Simulation summary

When a Cr-for-Si substitution in zinc-blende SiGe (an ordered alloy, charge 0, spin 1, about Td symmetry, nucleus: Cr with 4 Ge at 2.48 Å, part of the defect and with the most spin) is calculated with PBEsol on HSE06 geometries (remark: not checked against measurements; may be spin-contaminated), the quadrupole coupling eQVzz/h of ⁵³Cr is 0.00 MHz.
We ran HSE06 on a Cr-for-Al substitution in wurtzite aluminum nitride (charge +2, spin 1/2, about Cs symmetry, nucleus: Cr with 4 N at 1.79 to 1.81 Å, part of the defect and with the most spin) (remark: not checked against measurements) and found that its quadrupole coupling eQVzz/h of ⁵³Cr is -31.4 MHz and its field-gradient asymmetry η is 0.17.
When a Cr-for-Zn substitution in zincite (zinc oxide) (charge +1, spin 3/2, about Cs symmetry, nucleus: Cr with 4 O at 1.88 to 1.92 Å, part of the defect and with the most spin) is calculated with HSE06 (remark: not checked against measurements), the quadrupole coupling eQVzz/h of ⁵³Cr is -26.6 MHz and the field-gradient asymmetry η is 0.60.